Simulation summary

Formula & Space group & Method & Result \\
\hline
AlWO4 & Cmmm & r²SCAN+U & mean Bader basin volume (Al) 3.3 Å³; mean Bader basin volume (W) 9.4 Å³; mean Bader basin volume (O) 11.9 Å³ \\
ScRhSi & P$\bar{6}$2m & DFT-r2SCAN & volume 15.7 Å³/atom \\
RbScIn2Br6 & R-3 & r²SCAN+rVV10 & formation energy -1.46 eV/atom \\
(HNO$_3$)(XeF$_2$) & Pnma & r²SCAN+rVV10 & calculated band gap 3.27 eV \\
C$_4$H$_7$AsO$_2$S$_2$ & Fdd2 & r²SCAN+rVV10 & electron mass (along a) 1.2 m_e; electron mass (along b) 3.8 m_e; electron mass (along c) 4.1 m_e \\
VO(HPO4)·4H2O & P-1 & DFT-HSE06 & sizes of the largest moments within atomic spheres (V) 0.72 μB; sizes of the largest moments within atomic spheres (O) 0.12 μB \\
V6P2N & C2/m & DFT-r2SCAN & formation energy -0.91 eV/atom \\
Cs$_3$TlTh$_2$Te$_6$ & C2/m & r²SCAN+rVV10 & nearest neighbours (Th–Te) 2.97 Å; nearest neighbours (Tl–Te) 3.41 Å; nearest neighbours (Cs–Te) 3.69 Å \\
NaSb(SO$_4$)$_2$ & C2/m & DFT-r2SCAN & electron mass (along b) 0.81 m_e; electron mass (at 3° from the normal to the ab plane) 3.4 m_e; electron mass (at 3° from a) 5.3 m_e \\
Cu5Au2Ge & I4/mmm & DFT-r2SCAN & unscreened plasma energy of free electrons 7.37 eV; least unscreened plasma energy over polarisations 7.03 eV; lowest plasmon 12.86 eV; plasmonic quality −ε1/ε2 at 633 nm 0.97; sunlight absorbed by an opaque piece 27 %; daylight through a 10 nm film 34 % \\
K3SeF7 & P4/mbm & DFT-r2SCAN & nearest neighbours (Se–F) 1.94 Å; nearest neighbours (K–F) 2.62 Å \\
Sc$_2$AgIn & P4/mmm & DFT-r2SCAN & formation energy -0.41 eV/atom \\